Calculated properties

Calculations on O_N in Ca4N2ClI (R-3m, no. 166) (1 of 8 replaced) with r²SCAN yield an energy of substitution of -2.29 eV. With HSE, we obtain for Pd substituting for Ru (next to 8 Ru and 4 Ti) in TiTaRu6 (P4/mmm) (1 in 24) an energy of substitution of -0.12 eV. Calculations on Pb_In (site 2 of 2) in In3AlAs2Sb2 (Amm2, no. 38) (1 of 12 replaced) with MS0 (remark: doubtful: it includes the strain energy of another functional's geometry) yield an energy of substitution of 0.97 eV. Calculations on Co_Si in hexagonal chromium disilicide (1 of 18 replaced) with TM (remark: doubtful: it includes the strain energy of another functional's geometry) yield an energy of substitution of 1.40 eV. Calculations on Ag substituting for Au (site 2 of 3) in YPd4Au3 (Pmma) (1 in 12) with MACE-MPA-0 (machine-learned potential) yield an energy of substitution of 0.33 eV. With N12, we obtain for Ge_In in wolframite indium tantalate (P2/c, no. 13) (1 of 4 replaced) (remark: doubtful) an energy of substitution of 1.78 eV. With HSE, we obtain for Ga substituting for Si (site 2 of 2) in MoSi7C8 (I-4m2) (1 in 14) an energy of substitution of 1.30 eV. With r2SCAN-L, we obtain for Ag_Ru in RuNiCu (P3m1, no. 156) (1 of 9 replaced) (remark: doubtful: it includes the strain energy of another functional's geometry) an energy of substitution of 0.63 eV. With r²SCAN, we obtain for Se substituting for W in WAs2 (C2/m) (1 in 12) an energy of substitution of 2.42 eV. Calculations on Lu_Ta in ditantalum silicide (I4/mcm, no. 140) (1 of 16 replaced) with GGA-PBEsol yield an energy of substitution of 0.51 eV. With rVV10, we obtain for Nb_Hf (site 1 of 2) in Hf3SnS8 (P2/m, no. 10) (1 of 6 replaced) an energy of substitution of 1.85 eV. With r²SCAN, we obtain for Bi_As (site 1 of 2) in MgHfAs2 (R3m, no. 160) (1 of 32 replaced) an energy of substitution of 1.86 eV. With vdW-DF, we obtain for Ta substituting for Sc in Sc2IrAl (Fm-3m) (1 in 16) (remark: doubtful: it includes the strain energy of another functional's geometry) an energy of substitution of 1.12 eV. Calculations on Bi substituting for Ge in Cu2GeSe3 (P31m) (1 in 6) with r²SCAN yield an energy of substitution of -0.16 eV. Calculations on Ag_In in TaNb6In (Pm-3, no. 200) (1 of 4 replaced) with HSE yield an energy of substitution of 1.51 eV. Calculations on Sb_Se in Fr3TeSe (P3, no. 143) (1 of 6 replaced) with HSE yield an energy of substitution of 1.72 eV. With HSE, we obtain for P_Se (4-fold site) in LaMo6Se8 (R-3, no. 148) (1 of 16 replaced) an energy of substitution of 1.08 eV. Calculations on Pb substituting for Fe in L12 Fe3Pt (Pm-3m) (1 in 24) with PET-OMat-S (machine-learned potential) yield an energy of substitution of 1.42 eV. With HSE, we obtain for C_N (next to 2 Hf, 3 Sc and 1 Zr) in Sc4Hf3ZrN8 (R-3m, no. 166) (1 of 16 replaced) (remark: doubtful: it includes the strain energy of another functional's geometry) an energy of substitution of 1.73 eV. With MACE-MPA-0 (machine-learned potential), we obtain for C_N in barium nitride hydride (R3m, no. 160) (1 of 7 replaced) an energy of substitution of 3.15 eV. Calculations on Ni_Co in CoPdCuSn (P3m1, no. 156) (1 of 9 replaced) with r2SCAN+rVV10 yield an energy of substitution of -0.97 eV. With GGA-PBEsol, we obtain for Ni substituting for Co in Sc2RuCo (P4/mmm) (1 in 8) an energy of substitution of -0.49 eV. With HSE, we obtain for Li substituting for Mg in BaMg2Si2 (I4/mmm) (1 in 10) an energy of substitution of -0.01 eV. With GGA-PBEsol, we obtain for Bi_Sr (5-fold site) in Sr3Sn2O7 (Cmcm, no. 63) (1 of 6 replaced) an energy of substitution of 5.68 eV. Calculations on W_Ti (8-fold site) in Ti5Ge3 (P6_3/mcm, no. 193) (1 of 20 replaced) with PET-MAD-S 1.6 (machine-learned potential) yield an energy of substitution of 1.10 eV. Calculations on In_Pd (site 1 of 5) in MgPd14Sb (P4/mmm, no. 123) (1 of 28 replaced) with HSE (remark: doubtful) yield an energy of substitution of -2.34 eV. With GGA-PBEsol, we obtain for O_N (next to 3 Hf and 3 Mo) in HfZrMoN3 (P6_3mc, no. 186) (1 of 24 replaced) an energy of substitution of -1.20 eV. With MACE-MPA-0 (machine-learned potential), we obtain for Cu_Pd (site 1 of 2) in TiAl3-type Pd3In (1 of 24 replaced) an energy of substitution of 0.16 eV. With DFT-LDA, we obtain for Te substituting for S in Mg3CdS4 (P-43m) (1 in 16) an energy of substitution of 1.37 eV. With r2SCAN+rVV10, we obtain for Mn_Co (site 1 of 2) in Fe13Co2Ni (P4/mmm, no. 123) (1 of 4 replaced) (remark: doubtful: it includes the strain energy of another functional's geometry) an energy of substitution of 0.80 eV. With TM, we obtain for Zn_Ag in Ca3Ag3As2Sb (P31m, no. 157) (1 of 18 replaced) (remark: doubtful: it includes the strain energy of another functional's geometry) an energy of substitution of 0.81 eV. With r²SCAN, we obtain for Au substituting for As in Cu3AsS4 (I-42m) (1 in 4) an energy of substitution of 1.07 eV.